Computed values

Calculations on layered hexagonal Al0.75Sc0.25N doped with 2.08 cat% Gd, held flat (fully relaxed, single Al35Sc12GdN48 SQS) with r²SCAN+rVV10 yield an effective coordination number of Al of 4.6, a mean bond length of Al of 1.972 Å, an effective coordination number of Sc of 4.8, a mean bond length of Sc of 2.105 Å, an effective coordination number of Gd of 4.9 and a mean bond length of Gd of 2.221 Å.